Simulation summary

* α-quartz SiO2(0001) with 9.7 geminal silanols per nm², etch step (*O)SiF3 + PF3(g) → *OPF2 + SiF4(g) (PF3 breaking the last Si-O back bond; once the site has reacted with 1 HF), 1.44 nm² cell: HSE06-D3(BJ)//r2SCAN+rVV10 (remark: not checked against measurements) adsorption energy of the pre-reaction complex (negative if exothermic) -0.19 eV, energy of the separated products relative to the separated reactants 0.37 eV, rxn energy (sep. reactants → sep. products, best site found) 0.08 eV, ΔE (separated reactants → adsorbed products) 0.10 eV
* bare 4H-SiC(11-20), etch step CF3I(g) → CF2 (near the surface, with no covalent bond to it) + F (on 1 Si) + I (on 1 C and 1 Si) (CF3I breaking its C-I bond), 1.07 nm² cell: rev-vdW-DF2//r2SCAN+rVV10 (remark: not checked against measurements) adsorption energy of the unreacted molecule (negative = exothermic) -1.00 eV, energy of the product relative to the separated reactants -1.50 eV
* Ge(100)-(2×1):I with one I on each dimer atom, etch step (*Ge)2(*GeI)GeI + H2O(g) → (*Ge)2GeI(OH) + *GeHI (H2O breaking the Ge-Ge dimer bond), lateral cell area of 1.28 nm²: rev-vdW-DF2//r2SCAN+rVV10 (remark: not checked against measurements) adsorption energy of the unreacted molecule (negative = exothermic) -0.15 eV, energy of the product relative to the separated reactants 1.13 eV
* H-terminated Si(100)-(2×1) with one H per dimer atom, reaction Si-H* + Cu(hfac)(vtms) → Si-Cu(vtms)* + Hhfac (ligand exchange on a hydrogen-ended surface; vtms = vinyltrimethylsilane), periodic cell with a 1.18 nm² cross section: RPBE//r2SCAN+rVV10 (remark: not checked against measurements) energy of adsorption of the unreacted species (exothermic taken as negative) 0.49 eV, energy of the separated products relative to the separated reactants 0.88 eV, E_rxn at the preferred site among those considered (non-interacting reactants to non-interacting products) 0.84 eV, energy of the adsorbed products relative to the separated reactants, prior to desorption 1.69 eV, energy change on desorption of the product molecule (adsorbed → gas) -0.81 eV
* hydroxylated HfO2(-111) of the monoclinic phase, with 2.3 terminal and 2.3 bridging OH groups per nm², reaction O-H* + SiH4 → O-SiH3* + H2 (first ligand exchange), periodic cell with a 1.31 nm² cross section: r2SCAN+rVV10 (remark: not checked against measurements) energy of adsorption of the unreacted species (exothermic taken as negative) -0.50 eV, energy of the separated products relative to the separated reactants -1.09 eV, E_rxn at the preferred site among those considered (non-interacting reactants to non-interacting products) -1.22 eV, energy of the adsorbed products relative to the separated reactants, prior to desorption -1.18 eV, energy change on desorption of the product molecule (adsorbed → gas) 0.09 eV
* bare InN(11-20) surface, reaction N2H4(g) → N2H3* + H* (dissociative adsorption; N2H3 goes to the In atom and H to the N atom) at two bonded surface atoms (bare In and bare N), 1.40 nm² slab cell: RPBE//r2SCAN+rVV10 (remark: not checked against measurements) precursor-state adsorption energy before reaction (negative = bound) -1.05 eV, E(product) − E(separated reactants) -0.56 eV, reaction energy at the most stable site found, from separated reactants to product -1.19 eV
* β-ZrF4(100), ligand transfer F* + CH3COOH → CH3COO* + HF, which hands CH3COO to a top Zr atom (originally bonded to 6 F), 1.54 nm² cell: ωB97M-V//r2SCAN+rVV10 (remark: not checked against measurements) adsorption energy of the unreacted molecule (negative = exothermic) -1.75 eV, ΔE_rxn (separated reactants → adsorbed products, before desorption) -0.85 eV, energy change of reaction at infinite separation of reactants and products, using the lowest-energy form of the surface found -0.74 eV
* amorphous Si3N4 slab bearing 4.3 NH2 and 4.3 NH per square nanometer of surface, etch step (*N)SiF3 + HF(g) → *NH + SiF4(g) (HF breaking the last Si-N back bond, with a neighbouring group of the surface as the proton's relay; once the site has reacted with 2 HF; the site also has a dative bond to *NH2), silicon atom with starting bonds of 1.61, 1.61 and 1.63 Å to fluorine and 1.73 and 2.15 Å to nitrogen, losing the 1.73 Å bond, 1.16 nm² simulation cell: r2SCAN+rVV10 (remark: not checked against measurements; one patch of a glass that a learned potential made; one site of one small amorphous model; the surface is metastable, as it has a lower form) adsorption energy of the pre-reaction complex (negative if exothermic) -0.89 eV
* clean In0.5Ga0.5As(110) surface, etch step *GaCl + HCl(g) → *GaCl-Cl + H (on 1 As), where Cl is shared with In (HCl splitting its H-Cl bond; once the site has reacted with 1 HCl), periodic slab with a lateral area of 1.46 nm²: rev-vdW-DF2//r2SCAN+rVV10 (remark: not checked against measurements; the alloy is an ordered stand-in) adsorption energy of the pre-reaction complex (negative if exothermic) -0.70 eV, energy change on forming the product from the separated reactants -0.36 eV
* H-covered diamond(110), reaction NH2(g) + H* → NH3(g) (abstraction by a radical) at a surface C atom, 1.07 nm² cell: r2SCAN+rVV10 (remark: not checked against measurements) precursor-state adsorption energy before reaction (negative = bound) -0.20 eV, overall reaction energy, from separated reactants to separated products -0.63 eV, ΔE_rxn from the separated reactants to the adsorbed products, prior to desorption -0.87 eV, energy needed to release the adsorbed product into the gas phase 0.24 eV